## gaseous W(CO)(NH3)⁺, sextet, cation of: ammine(carbonyl)tungsten
ωB97X-D3(BJ) results
distance between the tungsten and carbon atoms: 2.111 angstrom
distance between the tungsten and nitrogen atoms: 2.241 angstrom
C–W–N angle: 180 °

## gaseous W(CO)2(PH3)⁻, doublet, anion of: dicarbonyl(phosphine)tungsten
ωB97X-D3(BJ) results
r(W-C) (center to ligand): 1.897 angstrom
distance between the tungsten and phosphorus atoms: 2.288 angstrom
C–W–C angle: 84 °
C–W–P angle: 83 °

## gaseous W(nPr)Cl5
PBE0-D3(BJ) results
central-atom-to-ligand W-C distance: 2.174 angstrom
shortest W–Cl bond distance between the central atom and a ligand: 2.270 angstrom
r_max(W–Cl), central atom to ligand: 2.372 angstrom
IAO partial charge of the central W atom: 1.30 e
Bader charge of the central W atom: 2.39 e

## gaseous W(CO)3⁻, doublet, anion of: tricarbonyltungsten
ωB97X-D3(BJ) results
r(W-C) (center to ligand): 1.915 angstrom
C–W–C angle: 84 °

## gaseous W(iPr)Cl5⁻, doublet, anion of: pentachloro(isopropyl)tungsten
ωB97X-D3(BJ) results
r(W-C) (center to ligand): 2.164 angstrom
distance from the W centre to the nearest ligand Cl atom: 2.318 angstrom
center-to-ligand d_max(W–Cl): 2.391 angstrom
smallest C–W–Cl bond angle: 79 °
widest C–W–Cl angle: 160 °
narrowest Cl–W–Cl angle: 81 °

## gaseous W(C6H6)⁺, doublet, cation of: (benzene)tungsten
ωB97X-D3(BJ) results
r(W-C) (center to ligand): 2.150 angstrom

## gaseous W(vinyl)Cl5⁻, doublet, anion of: pentachloro(vinyl)tungsten
ωB97X-D3(BJ) results
r(W-C) (center to ligand): 2.129 angstrom
distance from the W centre to the nearest ligand Cl atom: 2.295 angstrom
center-to-ligand d_max(W–Cl): 2.385 angstrom
smallest C–W–Cl bond angle: 79 °
widest C–W–Cl angle: 165 °
narrowest Cl–W–Cl angle: 86 °

## gaseous WEtCl5
PBE0-D3(BJ) results
central-atom-to-ligand W-C distance: 2.138 angstrom
shortest W–Cl bond distance between the central atom and a ligand: 2.282 angstrom
r_max(W–Cl), central atom to ligand: 2.313 angstrom
IAO partial charge of the central W atom: 1.38 e
Bader charge of the central W atom: 2.48 e